Calculated properties

Calculations on interstitial H paired with As substituting for Si in nickel monosilicide (NiSi) (No. 62) (MnP structure type, 96-site supercell model, r = 2.20 Å, 3 common host neighbors, H next to 3 Ni and 1 Si) with r2SCAN yield a shortest H-Ni distance of 1.68 Å.
With ωB97M-V/C-PCM//B3LYP-D4, we obtain for the aqueous cleavage of the In-P bond of InCl2(H2O)-PH2 (a cluster model of InP) by HF (3 further explicit waters, etchant at 1 mol/L, a path on which the metal first binds the new group) (remark: this method missed its lab check; no saddle was found, so a constrained structure stands in for it; includes the metal's uptake of water; the metal may hold too few waters) a Gibbs energy of the second transition state relative to the separated reactants (In-F forms, 25 °C) of 50.9 kJ/mol.
Calculations on an ordered monolayer of the phosphonic acid C10H6F17O3P (R-PO(OH)2 → RPO3H* + ½ H2, R = 1H,1H,2H,2H-perfluorodecyl) on Ru(0001) (clean surface) with BEEF-vdW on rev-vdW-DF2 geometries (remark: not checked against measurements; a small difference, which magnifies errors) yield a reaction energy per added molecule (on going from 2.27 to 2.65 per nm², negative if favourable) of -3.5 eV and a reaction energy per added molecule (on going from 2.65 to 3.17 per nm², negative if favourable) of -3.0 eV.
Calculations on a substitutional Co impurity in carbon (C) (No. 227) (charge -2, spin 3/2, about Td symmetry, nucleus: C with 4 C at 1.49 to 1.56 Å, 2.56 Å from the atom with the most spin, mean of 12 alike) with DD-PBE0 on HSE06 geometries yield an isotropic ¹³C hyperfine coupling a of 0.48 MHz, an axial ¹³C hyperfine coupling b (A∥ = a + 2b) of 0.83 MHz and a net spin on the atom (in its Voronoi cell) of 0.014 electrons.
With LAK on r2SCAN geometries, we obtain for an O atom (bonded to 3 Ga; to 4 Ga without the defect; 3.03 Å from the defect) at an O vacancy holding one H (charge -1; as H on metal; the missing O was bonded to 3 Ga; nearest metals Ga at 1.9 Å, Ga at 2.0 Å, Ga at 2.5 Å, Ga at 2.9 Å and Zn at 3.0 Å) in amorphous Ga-Zn oxide (Ga:Zn = 5:1) (remark: such values missed their lab check; a learned potential made the glass; metals trap two of the electrons; includes a lasting rearrangement of the glass) a quadrupole coupling C_Q of ¹⁷O of 5.94 MHz.
Calculations on the aqueous cleavage of the Ge-Ge bond of Ge(OGeH3)(GeH3)2-GeH3 (a cluster model of germanium under its native oxide) by HF (3 extra explicit H2O, [etchant] = 1 M, direct route, no adduct) with PBE0-D3(BJ)/SMD//B3LYP-D4 (remark: this method missed its lab check) yield a Gibbs energy of the reactant complex relative to the separated reactants (25 °C) of 13.1 kJ/mol, a Gibbs energy of the first transition state relative to the separated reactants (Ge-F forms, Ge-Ge breaks and H transfer, 25 °C) of 142.5 kJ/mol, a Gibbs energy of the intermediate relative to the separated reactants (with the bond broken and a new group on the center, 25 °C) of 126.3 kJ/mol and a Gibbs energy of the product complex relative to the separated reactants (25 °C) of 21.8 kJ/mol.
With r2SCAN, we obtain for Pt on N's site in MoN (Pnma) a Bader charge of Pt of -0.98 e, a magnetic moment of Pt of 0 μB, a relaxation volume of 15.3 Å³, a shortest Pt-Mo distance of 2.41 Å and a shortest Pt-N distance of 2.87 Å.
With rev-vdW-DF2 with spin-orbit coupling, we obtain for a bilayer of WSiGeN4 (N-Si-N-W-N-Ge-N from the bottom) in AbBcBbA CaAbAaC stacking (anion positions in capital letters, lowest atomic plane first) (remark: not checked against measurements) a valence band maximum relative to the vacuum above (at 0.03 of the way from Γ to K) of -5.730 eV, a share of the valence band maximum on layer 1 from the bottom of 2 %, a share of the valence band maximum on layer 2 from the bottom of 98 %, a conduction band minimum relative to the vacuum above (at K) of -4.738 eV, a share of the conduction band minimum on layer 1 from the bottom of 100 % and a share of the conduction band minimum on layer 2 from the bottom of 0.00 %.
Calculations on cubic BN (F-43m) with C on 1.56% of the B sites (1.3×10²¹ cm⁻³) (periodic array of neutral dopants, at the undoped r2SCAN lattice, site symmetry 3m, no spin-orbit coupling) with LAK on r2SCAN geometries (remark: not checked against measurements) yield a calculated mean energy of the minority-spin impurity band in the gap (above the valence band edge) of 0.11 eV, a calculated bottom of the minority-spin impurity band in the gap (above the valence band edge) of -0.12 eV, a calculated top of the minority-spin impurity band in the gap (above the valence band edge) of 0.38 eV, a filling of the minority-spin impurity band in the gap of 100 %, a share on C of the minority-spin impurity band in the gap of 4 % and a share on C's neighbors of the minority-spin impurity band in the gap of 40 %.
Calculations on a polar Pca2_1 HfO2(001) slab between the C faces of two TiC(111) electrodes shorted together (8 cation planes thick, rock-salt TiC strained to fit the film, single domain, polarization counted from cubic fluorite) with PBEsol on r2SCAN+rVV10 geometries (remark: not checked against measurements; an electrode reconstructed; an interface reacted) yield an out-of-plane electric field in the film (negative if it opposes the polarization) of 6.5 MV/cm.
Calculations on Ca on Ga's site next to interstitial H in β-Ga2O3 (C2/m) (charge +1, spin 1/2, on the Ga site with 6 O at a mean 2.00 Å, about C1 symmetry, nucleus: O with 3 Ga at 1.86 to 1.95 Å, 2.77 Å from the atom with the most spin) with r2SCAN on HSE06 geometries (remark: in a test radical the isotropic part was over 25% off the all-electron value) yield an isotropic ¹⁷O hyperfine coupling a of -8.93 MHz and an axial ¹⁷O hyperfine coupling b (A∥ = a + 2b) of -9.91 MHz.
Calculations on substitutional nitrogen (N_O) near the interface in an amorphous Al2O3-on-InGaZn4O7 stack, both layers amorphous (site with 1 Ga, 1 In and 2 Zn neighbors in amorphous InGaZn4O7, 6.4 Å away from interface 1) with HSE06 (remark: one site in one model; a metastable level; includes a wider rearrangement of the stack; not converged with the cell's size; this method missed its lab check) yield a transition level above valence band of amorphous InGaZn4O7 (+4/+3) of 1.19 eV, a transition level below conduction band of amorphous InGaZn4O7 (+4/+3) of 1.28 eV, a transition level above valence band of amorphous Al2O3 (+4/+3) of 0.86 eV, a transition level below conduction band of amorphous Al2O3 (+4/+3) of 4.58 eV, a transition level above valence band of amorphous InGaZn4O7 (+3/+2) of 1.21 eV and a transition level below conduction band of amorphous InGaZn4O7 (+3/+2) of 1.26 eV.
Calculations on the band of the bend of OH bonded to Ga and In (mixed with the bend of OH bonded to two Zn; the 4th highest in wavenumber of 4 such; 2 modes per cell) at the reacting site before the step O-SiH2(NEt2)* + H2O → O-SiH2(OH)* + HNEt2 (earlier: SiH2(NEt2)2 binds at O-H and loses NEt2 as HNEt2) on amorphous InGaZnO4 with a surface OH density of 6.9 nm⁻² (1.2 nm² per periodic cell) with PBEsol (remark: such values missed their lab check in r2SCAN+rVV10; one small patch, and a learned potential made the glass) yield a harmonic wavenumber (intensity-weighted mean) of 787 cm-1.
With rev-vdW-DF2, we obtain for the band of the antisymmetric Si-Cl stretch of Cl bonded to Si (one mode per cell) at the reacting site after the step SiCl4 → SiCl3* + Cl* on bare monoclinic HfO2(-111) (1.3 nm² cell) (remark: not checked against measurements; the product may have lower forms) an infrared intensity (per cell, field normal to the surface) of 6.7 km/mol.
Calculations on gaseous Mn(allyl)2 (name: bis(allyl)manganese) with binary-encounter-Bethe (BEB) theory on G0W0 levels//ωB97X-D3(BJ) (remark: not checked against measurements; a ground state's spin is unsure) yield a total electron-impact ionization cross section at 50 eV of 20.3 Å², a total electron-impact ionization cross section at 70 eV of 21.4 Å², a total electron-impact ionization cross section at 100 eV of 20.8 Å², a total electron-impact ionization cross section at 200 eV of 16.8 Å², a total electron-impact ionization cross section at 500 eV of 10.0 Å² and a total electron-impact ionization cross section at 1000 eV of 6.15 Å².
With r2SCAN, we obtain for F on O's site in amorphous In-Ga-Zn oxide (In:Ga:Zn = 1:1:2) (at an O site originally bonded to In at 2.04 Å, Zn at 2.07 Å, Zn at 2.10 Å, In at 2.17 Å, Fermi level at the conduction band minimum, against ½F2 and ½O2) (remark: a learned potential made the glass; not checked against measurements; one site in one model) a formation energy (charge +1) of -1.39 eV.
Calculations on the recoil ejection of Mg from the surface of hydroxylated MgO(111), with 13.1 bridging OH per nm² (Mg atom 2.02 Å below the topmost atom, with 6 Mg-O bonds to the surface, recoil along the outward surface normal, 0.91 nm² cell, 0 K) with r2SCAN+rVV10 on r2SCAN geometries (remark: not checked against measurements) yield a frozen-atom removal energy (to take neutral Mg far away with every atom frozen) of 12.32 eV.
Calculations on amorphous W39Si23N38 with one W atom replaced by Mg (averaged over sites) with RPBE on r2SCAN geometries (remark: not checked against measurements; a learned potential made the glass; sites were chosen for an easy hop of the host's atom) yield a binding energy to a neighbouring W vacancy (positive if they attract) of 0.18 eV.
Calculations on a wurtzite GaN(0001) film sandwiched between N-terminated VN(111) electrodes under short-circuit conditions (monodomain ferroelectric 8 cation layers thick, rocksalt-structured VN strained to be commensurate with it, sharp interfaces) with r2SCAN+rVV10 (remark: not checked against measurements; an electrode reconstructed; sensitive to spin) yield an electric displacement field in the film's middle of 135.5 μC/cm².
With RPBE//r2SCAN+rVV10, we obtain for the etch step (*Ge)3Ge• + BCl3(g) → (*Ge)3GeCl + BCl2(g) (the dangling bond taking Cl from BCl3) on Ge(111) surface with each topmost Ge atom bonded to one H atom (A_cell = 1.25 nm²) (remark: r2SCAN+rVV10 missed its lab check on barriers; a lower path may exist; a state is metallic, and so sensitive to the k-mesh; no saddle was found; semilocal DFT tends to lower or remove radicals' barriers) an activation barrier (from the adsorbed state) of 1.29 eV and an overall barrier (largest rise from any state to a later one, desorption included) of 1.52 eV.
With PBEsol, we obtain for diffusive transport of tantalum in the bulk of rhodium (remark: the same calculation in r2SCAN missed its lab check) an energy of the substitutional Ta above the most stable state of Ta there of 0.00 eV and an energy of the pair of substitutional Ta and a vacancy on Rh sites above the most stable state of Ta there of 1.94 eV.
With r2SCAN+rVV10, we obtain for XeF2 adsorbed on GaN(0001), with OH on three in four of the top Ga atoms and H2O on the rest (coverage 0.95 per nm², intact) (remark: not checked against measurements; the slab has an unscreened polarization field; the surface is metastable, as it has a lower form; at best metastable, as a reacted form is lower in r2SCAN+rVV10) an adsorption energy (negative if bound) of -0.45 eV.
With optB86b-vdW on r2SCAN geometries, we obtain for Au on C's site in ZrC (Fm-3m) (rich limits set by the pure elements or spontaneous vacancies, ignoring other compounds) (remark: not checked against measurements) a solution energy (Zr-rich, Au from bulk Au) of 2.56 eV and a solution energy (C-rich, Au from bulk Au) of 3.74 eV.
With harmonic transition-state theory on rev-vdW-DF2, we obtain for the decomposition of surface-bound CH3CH2I to surface-bound CH3CHI and H on Mo(110) with 10.7 coadsorbed CO per nm² (slab cell with a surface area of 1.12 nm²) (remark: this method missed its lab check on clean surfaces' barriers; the layer rearranges into a higher form than its reference, and a lower one may exist; an adsorbed state may be short-lived) a log10 of the backward rate constant in s⁻¹ (300 °C, per site at unit coverages) of 8.1.